{"formula": "Zr3Si3N8", "sg": "R3", "xc": "revTPSS", "computed minimum direct energy gap [eV]": 2.492}
{"formula": "VSiCSn", "case": "nanosheet", "xc": "DFT-PBE", "remark": "not the ground state", "electronic DOS in a window of about ±0.2 eV centered on the Fermi energy [states/eV per atom]": 0.786, "spin polarisation in the vicinity of the Fermi level [%]": 13.66, "maximum spin magnetic moment on a single atom [Bohr magnetons]": 1.945}
{"formula": "gallium phosphide", "case": "+2.4% (001) biaxial strain, out-of-plane dimension fixed", "expt.": "unstrained GaP (F-43m): smallest direct gap = 2.77 eV (298 K, spectroscopic ellipsometry)", "xc": "GW (G0W0@PBE)", "computed minimum direct energy gap [eV]": 1.815}
{"formula": "Rb2InScSe4", "sg": "#121", "xc": "AM05", "remark": "without LO-TO splitting", "highest Γ-point phonon frequency [cm⁻¹]": 269}